DFT results

Calculations on CH₃CH(CH₃)NC(CH₃)NC(CH₃)CH₃ adsorbed on the Cu(111) surface with rev-vdW-DF2 yield a shortest bond from adsorbate C to surface Cu of 2.08 Å, a shortest bond from adsorbate N to surface Cu of 1.99 Å, a longest C-C bond length within the adsorbate of 1.53 Å and a longest C-N bond length within the adsorbate of 1.48 Å.